Relaxed structures from a DFT study of the reaction AlH(CH3)2* → Al(CH3)2* + H* on Al-terminated θ-CuAl2(001) precovered with 9.6 Cl per nm²

They can include metastable forms and reference structures, such as a clean host or a free molecule. Learned potentials proposed many of the starting structures, and made any amorphous part.

A slab (Al64Cl14Cu24), relaxed in rev-vdW-DF2 with the first 48 atoms held:
102
Lattice="12.0884 0 0 0 12.0884 0 0 0 27.5" pbc="T T F"
Al 3.979 0.957 6
Al 10.023 0.957 6
Al 0.957 2.065 6
Al 7.001 2.065 6
Al 5.088 3.979 6
Al 11.132 3.979 6
Al 2.065 5.088 6
Al 8.11 5.088 6
Al 3.979 7.001 6
Al 10.023 7.001 6
Al 0.957 8.11 6
Al 7.001 8.11 6
Al 5.088 10.023 6
Al 11.132 10.023 6
Al 2.065 11.132 6
Al 8.11 11.132 6
Cu 0 0 7.218
Cu 6.044 0 7.218
Cu 3.022 3.022 7.218
Cu 9.066 3.022 7.218
Cu 0 6.044 7.218
Cu 6.044 6.044 7.218
Cu 3.022 9.066 7.218
Cu 9.066 9.066 7.218
Al 2.065 0.957 8.435
Al 8.11 0.957 8.435
Al 5.088 2.065 8.435
Al 11.132 2.065 8.435
Al 0.957 3.979 8.435
Al 7.001 3.979 8.435
Al 3.979 5.088 8.435
Al 10.023 5.088 8.435
Al 2.065 7.001 8.435
Al 8.11 7.001 8.435
Al 5.088 8.11 8.435
Al 11.132 8.11 8.435
Al 0.957 10.023 8.435
Al 7.001 10.023 8.435
Al 3.979 11.132 8.435
Al 10.023 11.132 8.435
Cu 0 0 9.653
Cu 6.044 0 9.653
Cu 3.022 3.022 9.653
Cu 9.066 3.022 9.653
Cu 0 6.044 9.653
Cu 6.044 6.044 9.653
Cu 3.022 9.066 9.653
Cu 9.066 9.066 9.653
Al 5.111 3.858 10.716
Al 11.235 3.915 10.736
Al 3.946 6.945 10.743
Al 5.235 9.897 10.719
Al 3.952 0.949 10.823
Al 9.996 0.876 10.826
Al 1.017 2.029 10.809
Al 8.098 5.131 10.828
Al 10.031 7.077 10.843
Al 11.178 10.02 10.774
Al 2.132 11.129 10.781
Al 8.074 11.127 10.841
Al 7.09 1.9 10.889
Al 2.092 5.078 10.904
Al 1.057 8.098 10.902
Al 7.143 7.958 11.105
Cu 3.242 9.063 12.026
Cu 5.885 11.991 12.027
Cu 0.136 0.018 12.082
Cu 9.128 3.026 12.094
Cu 5.894 5.831 12.07
Cu 3.028 2.961 12.186
Cu 0.087 6.117 12.172
Cu 9.053 9.242 12.42
Al 9.979 5.237 12.81
Al 11.217 2.116 12.986
Al 6.888 3.685 12.951
Al 11.333 8.316 13.07
Al 1.241 10.093 13.137
Al 0.923 4.001 13.222
Al 5.005 1.75 13.372
Al 4.64 7.524 13.359
Al 4.328 10.717 13.42
Al 1.684 1.345 13.545
Al 4.397 4.486 13.518
Al 7.427 10.872 13.494
Al 10.682 10.902 13.511
Al 8.758 2.371 14.386
Al 0.997 6.645 14.379
Al 8.271 8.06 14.404
Cl 9.174 5.924 14.797
Cl 2.555 10.799 14.95
Cl 6.23 7.157 15.043
Cl 8.101 0.316 15.082
Cl 2.997 7.393 15.091
Cl 5.81 10.188 15.082
Cl 4.76 1.183 15.437
Cl 0.942 4.719 15.477
Cl 11.798 7.886 15.636
Cl 11.102 11.267 15.579
Cl 1.386 1.611 15.654
Cl 4.364 4.472 15.659
Cl 9.593 3.008 16.233
Cl 8.68 8.953 16.306
